Calculated properties

Compound  Space group  Method  Remark  Mixing enthalpy with respect to R-3 AgSCO3F3 and R-3 CuSCO3F3 [meV/atom]
CuAgS2C2O6F6  R3  HSE06+D3(BJ)  doubtful: the cell and its end members may not have kept one structure  2.268